Computed values

NaAlHfPbO6 (R3, #146) by r2SCAN+rVV10 → ΔH_mix relative to NaAlPb2O6 (R3) and NaAlHf2O6 (R3) 7.406 meV per atom